A (110) film of Li (about 10 Å thick, with Ag for the outermost Li) was studied in PBEsol, where its mean distance to the nearest neighbour equals 2.574 Å, its height between the outermost atoms equals 6.353 Å and its distance from a replaced site to the nearest atom of the rest of the film equals 2.574 Å.
A neutral Si-on-Mo antisite in WMoSi4 (space group P4/mmm) (24-atom cell) was studied in PBEsol, where its mean outward shift of the defect site's first shell of neighbours equals 0.026 Å and its largest shift of a host atom equals 0.035 Å.
ordered Mg₀.₅Cd₀.₅Se(112̄0) surface (space group P3m1) (slab thickness = 6.5 Å) was studied in PBE, where its mean distance to the nearest neighbour equals 2.570 Å, its distance between the film's outermost nuclei equals 4.723 Å and its shortest distance between two atoms equals 2.521 Å.
Within PW91, C substituting for N (next to 3 B) in SbBN2 (space group P-3m1) (1 in 16) is found to have a net spin moment of the cell of 1 μB and a largest spin moment on one atom of 0.492 μB.